Calculated properties

Task: estimate the PET-OMat-S (machine-learned potential) result for the tetragonal Ta4FeZn (101) surface in #124 (3.9 Å thick film).
Answer: surface energy 2.3 J/m²